First-principles data

[HISS] substitutional nitrogen (N_O) near the interface in an amorphous Al2O3-on-InGaZnO4 stack, both layers amorphous, 0.6 Å from interface 2 in a-InGaZnO4, coordinated by 1 Al, 1 Ga and 1 In (remark: one site in one model; the glass itself may hold the carrier; not converged with the cell's size; the same calculation in HSE06 missed its lab check): ε(+1/0) − E_VBM, a-InGaZnO4 = 2.57 eV
[TASK] substitutional carbon (C_O) near the interface in an amorphous SiO2-on-InGaZnO4 stack, both layers amorphous, 2.5 angstroms inside the InGaZnO4 (amorphous) from interface 2 (remark: one site in one model; a metastable level in HSE06; the glass itself may hold the carrier; includes a wider rearrangement of the stack; an unsure charge correction; its depth differs with its charge; the same calculation in HSE06 missed its lab check): ε(+4/+3) − E_VBM, a-InGaZnO4 = 2.47 eV